DFT results

With B3LYP-D4/C-PCM, we obtain for the second transition state in the aqueous cleavage of the Si-O bond of Si((CH2)3NH2)(OH)2-OSiH3 (a cluster model of a low-k film or a silane's monolayer) by HF (3 further explicit waters, etchant at 1 mol/L, associative path; at this point: Si-O breaks) a Si-O distance (bond to the leaving group) of 2.310 Å and a magnitude of the imaginary frequency of 167 cm-1.
Calculations on the reaction AlMe3 → AlMe2* + Me* (AlMe3 = trimethylaluminium) on pristine (100) surface of TiN (1.16 nm² periodic slab, gas held at 10 Pa) with transition-state theory on rev-vdW-DF2//r2SCAN+rVV10 (remark: this method missed its lab check on sticking probabilities; with estimated vibrations) yield a log10 of the rate constant of the reaction from the adsorbed state in s⁻¹ (250 °C) of -0.9.
With RPBE//rev-vdW-DF2, we obtain for SiClCH₃ adsorbate on Mo₃Si(110), Si-terminated (remark: the same calculation in rev-vdW-DF2 missed its lab check) a formation energy (against CH4(g), SiH4(g), HCl(g) and H2(g)) of -0.73 eV.
Calculations on the point defect Nᵢ in wurtzite AlN (charge +2, spin 1/2, about C1 symmetry, nucleus: Al with 4 N at 1.83 to 1.95 Å, 2.75 Å from the atom with the most spin) with PBEsol on HSE06 geometries (remark: the isotropic part lacks core polarization) yield an isotropic ²⁷Al hyperfine coupling a of 57.4 MHz and an axial ²⁷Al hyperfine coupling b (A∥ = a + 2b) of 8.71 MHz.